First-principles data

wurtzite GaN with Li on 4.17% of the cation sites and Ta on 4.17% of the cation sites, stress-free, one quasi-random Ga44Li2Ta2N48 cell
functional: r²SCAN+rVV10
effective coordination number around Ga: 3.9
mean bond distance of Ga to its bonded neighbours: 1.943 angstrom
effective coordination number around Li: 3.9
mean bond distance of Li to its bonded neighbours: 2.036 angstrom
effective coordination number around Ta: 4.0
mean bond distance of Ta to its bonded neighbours: 1.944 angstrom

AlN, layered hexagonal, buckling suppressed by constraint, cation-site dopants Mg (8.33%) and V (4.17%), 0 GPa, Al₄₂Mg₄V₂N₄₈ quasirandom supercell, single configuration
functional: LDA
remark: the same calculation in HSE06 missed its lab check
theoretical bandgap energy (counting any defect levels): 0.39 eV